DFT results

Crystal; Symmetry; System; Method; Remark; Result
Ru2Si; -; (010)-oriented slab, approximately 8 Å thick, with Co on the outermost Ru sites; r2SCAN meta-GGA; -; calculated band gap 0.00 eV
ordered GaP0.25Sb0.75; R3m; Ga-site Sn (site 1 of 4), 1 of 16 replaced; r2SCAN meta-GGA; -; density of states within about 0.4 eV of the Fermi level 0.142 states/eV per atom
Mo2GaC; -; (10-10)-oriented slab, approximately 8 Å thick, with Sn on the outermost Ga sites; HSE06 hybrid DFT; -; calculated band gap 0.00 eV
ordered TaW0.5Mo0.5Se4; P1; neutral W-on-Se antisite defect (site 5 of 8), 24-site supercell; DFT-LDA; -; density of states within about 0.4 eV of the Fermi level 0.353 states/eV per atom
LaPtSiGe; Amm2; -; DFT (PBEsol); -; "density of states within about 0.4 eV of the Fermi level 0.367 states/eV per atom; shear modulus (Hill average) 55.91 GPa; Young's modulus (Hill average) 144.9 GPa; highest zone-centre vibration of the computed cell 348.4 cm⁻¹; energy of mixing from LaPtGe2 and LaPtSi2 in the Cmcm structure 9.895 meV/atom; Poisson's ratio (Hill average) 0.296"
BaMg2Ag4; I4/mmm; Mg-site Cd, 1 of 8 replaced; r2SCAN meta-GGA; -; density of states within about 0.4 eV of the Fermi level 0.364 states/eV per atom
MgZrRhZn; F-43m; neutral Zr-on-Zn antisite defect, 32-site supercell; r2SCAN meta-GGA; -; density of states within about 0.4 eV of the Fermi level 0.603 states/eV per atom
orthorhombic Cu2GeSe3; -; Cu-site Zn, 10% Zn doping; vdW-DF3-opt2; -; density of states within about 0.4 eV of the Fermi level 0.194 states/eV per atom
ordered Na0.5Li0.5SnBr3; R3; Sn-site Ga (site 1 of 2), 1 of 6 replaced; HSE06 hybrid DFT; -; "calculated widest gap near the Fermi level 1.731 eV; calculated gap between filled and empty levels 1.503 eV; net spin moment of the cell 1 μB; largest spin moment on one atom 0.341 μB"
Ti5TaN6; C2/m; neutral vacant Ti site (site 2 of 3), 36-site supercell, all Δμ = 0 relative to the elemental phases; r2SCAN+SOC; doubtful: it includes the strain energy of another functional's geometry; defect formation energy 2.50 eV
(001)-oriented YIrSn surface; Pnma; thickness t = 4.0 Å; DFT (PBEsol); -; density of states within about 0.2 eV of the Fermi level 0.365 states/eV per atom
Hf4NiAl; P4/mcc; -; HSE06 hybrid DFT; -; density of states within about 0.4 eV of the Fermi level 0.890 states/eV per atom